formula	symmetry	case	method	remark	result	lab value
ordered Hf0.5Zr0.5Ni2	No. 216	-	r²SCAN	-	density of states within about 0.4 eV of the Fermi level 0.812 states/eV per atom	-
Mn2YbGe2	No. 139	-	PBEsol	-	magnetic moment 0.80 μB/atom	-
Mo3Nb2Ti(010) surface	No. 35	4.5 Å thick film	LDA	-	work function 4.29 eV	-
GaIrGe2(110) surface	No. 63	10.7 Å thick film	r²SCAN	-	density of states within about 0.2 eV of the Fermi level 0.251 states/eV per atom	-
beta-magnesium silicide	-	-	HSEsol	-	onset of strong absorption (10 per μm) 2.533 eV; reflectance at 589 nm 40.85 %; refractive index at 589 nm 4.543; extinction coefficient at 589 nm 0.011; extinction coefficient at 193 nm 2.353	refractive index 4 (at 550 nm, approximate value)
SnHgCu2S4	No. 121	Ga_Sn, 1 of 4 replaced	r²SCAN	-	lattice constant a 5.544 Å; lattice constant c 10.91 Å; change in volume per atom -1.750 %	-
Na3Ba3As2Bi	No. 189	-	optPBE-vdW	doubtful: it includes the strain energy of another functional's geometry	formation energy -0.91 eV/atom	-
Cu5Pd4	No. 139	-	r²SCAN	-	volume 13.1 Å³/atom	-
Ru5Sc6Ge	No. 71	neutral V_Sc (next to 2 Ge, 6 Ru and 6 Sc), supercell size: 24 atoms, reference: pure elements	SevenNet-0 (machine-learned potential)	-	formation energy 2.02 eV	-
Cu2K2Si3C	No. 107	-	PBEsol	-	formation energy 0.72 eV/atom	-
W3SnS4Se4	Pm	neutral Sn-on-W antisite (next to 1 S and 5 Se), 24-atom cell	HSEsol	-	density of states within about 0.4 eV of the Fermi level 0.287 states/eV per atom	-
HgCuF5	No. 12	-	r2SCAN+D3(BJ)	-	largest spin moment on one atom 1.128 μB	-
ordered Ta0.625Nb0.375(110) surface	No. 123	7.0 Å thick film	r²SCAN	doubtful	density of states within about 0.2 eV of the Fermi level 1.282 states/eV per atom	-
HfSnGe2O8	C2/m	neutral O vacancy (next to 1 Ge, 1 Hf and 1 Sn), 36-atom cell	LDA	-	calculated widest gap near the Fermi level 1.689 eV; calculated gap between filled and empty levels 1.689 eV	-
Ag4Y3Mg	No. 123	Cu_Ag, 1 of 16 replaced	r²SCAN	-	substitution energy 0.29 eV	-
SnAlAu2Ba	No. 129	neutral Sn_Au (4-fold site), supercell size: 30 atoms, reference: pure elements	PBEsol	doubtful: a label or description may not fit the structure that was computed	formation energy 0.37 eV	-
lithium zinc germanate	No. 31	neutral V_Ge, 32-atom supercell	PBEsol	-	calculated widest gap near the Fermi level 2.552 eV; calculated gap between filled and empty levels 0.099 eV	-
Al3RhSc3Si2(10-10) surface	No. 189	22.8 Å thick film	SevenNet-l3i5 (machine-learned potential)	-	surface energy 1.43 J/m2	-
BSi2As	No. 122	-	r²SCAN	-	volume 16.2 Å³/atom	-
AgPdPt2Mg4(11-20) surface	No. 166	9.0 Å thick film	PBEsol	-	surface energy 1.21 J/m2	-
Y2ScTe2	P4/mbm	(101) surface, 12.4 Å film	HSE06	-	calculated band gap 0.00 eV	-
Pb2Cd2S3Te	P1	neutral S vacancy (site 2 of 3), 32-atom cell	HSE06	-	calculated gap between filled and empty levels 0.554 eV	-
C-type lanthana	-	Pb_La (site 1 of 2), 1 of 16 replaced	PBEsol	-	lattice constant a 11.27 Å; mean distance from the doped site to its 6 nearest neighbours 2.421 Å; change in volume per atom -0.280 %	-
Ta2Zn3O8	No. 15	Co_Ta, 1 of 4 replaced	r²SCAN	-	net spin moment of the cell 2 μB; largest spin moment on one atom 1.222 μB	-